| Crystal | Symmetry | Case | Theory | Remark | Result |
|---|---|---|---|---|---|
| La6 O1 S1 Te4 | C2/m | P = 4 GPa | r2SCAN | - | density of states within about 0.4 eV of the Fermi energy 0.534 states/eV per atom |
| YCo2BSi | I4mm | - | PBEsol+DMFT | - | largest persistent d-electron local moment in the paramagnet 0.051 Bohr magnetons; largest instantaneous d-shell magnetic moment 1.400 Bohr magnetons; mass enhancement m*/m 1.182 |
| Bi2 Hg1 In1 Sb2 | Pm | - | HSE06 | - | lowest zone-center optical phonon frequency (negative if imaginary) 26.27 cm⁻¹ |
| CuIn2Cl4 | C2/m | - | HSE06 | doubtful: it includes the strain energy of another functional's geometry | E_form -0.79 eV/atom |
| Co2 Hf1 Si2 | I4/mmm | +3.6% shear, axes [100] and [001] | HISS | without LO-TO splitting | highest-frequency Γ mode without LO–TO splitting 542 cm⁻¹ |
| NbRu5Al4 | P4/mmm | - | r2SCAN | - | E_form -0.69 eV/atom |
| Ba1 Ge2 | P-3m1 | - | r2SCAN | - | lowest zone-center optical phonon frequency (negative if imaginary) 101.3 cm⁻¹ |
| As3 Sc4 Te1 | Cmmm | - | r2SCAN | - | average volume per atom 21.7 Å³ per atom |
| Cd1 Cs1 Li1 O2 | C2/m | - | HSE06 | - | average volume per atom 17.2 Å³ per atom |
| Ba1 S3 Sr2 | Immm | - | N12 | - | E_form -1.96 eV/atom |
| half-Heusler LiZnAs | F-43m | - | r2SCAN | - | average lattice thermal conductivity at room temperature 6.749 W/mK; mean κ_lat of the monoisotopic crystal at room temperature 6.984 W/mK |
| 1T-PdTe2 | - | uniaxial [0001] strain of -0.75% | TM | - | density of states within about 0.2 eV of the Fermi energy 0.484 states/eV per atom; average electron speed at the Fermi level 6.501 10⁵ m/s; E_strain 0.225 meV per atom; uniaxial tensile stress (negative in compression) -0.331 GPa |
| Mg2YSbO6 | R-3 | on the lattice of Mg2BiSbO6 | r2SCAN | - | computed minimum direct band gap 4.374 eV |
| N4 Nb2 V1 Zr1 | Pmm2 | at the lattice parameters of ZrTaNb2N4 | r2SCAN | - | density of states within about 0.2 eV of the Fermi energy 0.468 states/eV per atom |
| BN | Fmm2 | +1.8% shear strain between [001] and [010] | rVV10 | - | E_strain -0.029 meV per atom; τ -0.060 GPa |
| ordered MgSe0.4Te0.6 | R3m | - | PBEsol | - | static dielectric constant ε0 7.9 |